First-principles data

HSE06 hybrid DFT predicts that a neutral missing tin atom (v_Sn) (site 2 of 2) in Sn2Si6C7Ge in Cm (32-atom host supercell) has a near-Fermi-level density of states (DOS, window half-width ≈ 0.4 eV) of 0.120 states/eV per atom.